Within PET-MAD-S 1.6 (machine-learned potential), Sc2Ru3Sn (Cmmm, no. 65) (remark: without LO-TO splitting) is found to have a highest Γ-point phonon frequency of 268 cm^-1. Within optB86b-vdW, Ba3GeSn2O9 (P-3m1, no. 164) (on the lattice of Ba3PbSn2O9) is found to have an average DOS within approximately ±0.4 eV of the Fermi level of 0.321 states/eV per atom. Within PBE0, ordered Li0.5Na0.5Cl (I-42d, no. 122) is found to have a computed direct gap Eg,dir of 7.297 eV. HfTaNbC2 (Imm2) (-2% biaxial strain in the (001) plane) was studied in DFT-LDA, where its average DOS within approximately ±0.2 eV of the Fermi level equals 0.284 states/eV per atom. CaBiS2Cl (C2/m) was studied in EV93, where its electron band mass equals 0.47 mₑ. ordered Al2CS0.5Se0.5 (I-4, no. 82) was studied in PBEsol+D3(BJ), where its computed direct gap Eg,dir equals 1.395 eV. TaNiSi (F-43m) (at 15 GPa) was studied in MACE-MPA-0 (machine-learned potential), where its V/N equals 14.1 A^3/atom. LiSr2NSe (P4/mmm, no. 123) was studied in r²SCAN, where its heat of formation equals -1.31 eV atom⁻¹. Within PET-OMAD-S (machine-learned potential), MoAs (P-6m2, no. 187) is found to have a VRH shear modulus G of 92.26 GPa, an E_VRH of 237.5 GPa, an elastic constant C11 of 249.8 GPa, an elastic constant C12 of 109.1 GPa, an elastic constant C13 of 163.1 GPa and an elastic constant C33 of 373.6 GPa. AuAgIn4 (P4/mmm) was studied in PET-OMAD-S (machine-learned potential) (remark: without LO-TO splitting), where its highest Γ-point phonon frequency equals 148 cm^-1. Al2Se2Te (Immm, no. 71) was studied in PET-OMAD-S (machine-learned potential), where its V/N equals 23.6 A^3/atom. Sn5Se6 (C2/m) was studied in MACE-MPA-0 (machine-learned potential), where its V/N equals 28.1 A^3/atom. SrPbS2O8 (P-3m1, no. 164) (on the lattice of SrCaS2O8) was studied in r²SCAN, where its wavenumber of the lowest-lying optical phonon at the Brillouin zone centre (negative if imaginary) equals -77.37 cm^-1. Within GAM, TiTa2Ru (I4/mmm, no. 139) is found to have a V/N of 16.6 A^3/atom. ilmenite-type MgSnO3 (R-3, no. 148) was studied in r2SCAN+D3(BJ), where its static k value equals 9.8. As measured, MgSnO3 (phase not stated) has a static permittivity of 33 (ceramic, 293 K, at 1 MHz). Within BLYP, RbNaZnO2 (I4mm, no. 107) (remark: doubtful) is found to have a reciprocal of the direction-averaged inverse hole effective mass of 2.638 mₑ. Cs2KNaOAt2 (Immm) was studied in SG4 (remark: doubtful: the cell and its end members may not have kept one structure), where its mixing enthalpy with respect to I4/mmm Cs2Na2OAt2 and I4/mmm Cs2K2OAt2 equals -0.918 meV atom⁻¹. MgTiF6 (C2/m, no. 12) was studied in GGA-PBEsol (remark: doubtful), where its reciprocal of the direction-averaged inverse hole effective mass equals 3.158 mₑ. Within optB88-vdW, ordered Hf0.5Zr0.5O2 (Pc, no. 7) (-0.5% biaxial strain in the (001) plane) is found to have a computed band gap of 4.01 eV. ZrAgCu (I4mm, no. 107) was studied in HSE, where its bulk modulus B0 equals 121 GPa. Within GGA-PBEsol, CaCuRuSi2 (I-4m2, no. 119) is found to have an elastic constant C33 of 190.8 GPa, an elastic constant C44 of 75.73 GPa, a Poisson's ratio (Hill) of 0.279, a polycrystalline P-wave velocity of 6.095 km s⁻¹, a transverse wave speed cT in a polycrystalline solid of 3.375 km s⁻¹ and a Debye temperature from elastic constants of 444.2 K. LiCdAlS3 (Cm, no. 8) was studied in r²SCAN, where its V/N equals 21.4 A^3/atom. ordered Ga0.25In0.75P (Pmn21, no. 31) was studied in GGA-PBEsol (remark: without LO-TO splitting), where its highest Γ-point phonon frequency equals 356 cm^-1. Within r²SCAN, CoNiCuSn2 (P3m1, no. 156) (-2% biaxial strain in the (11-20) plane) is found to have a V/N of 15.2 A^3/atom.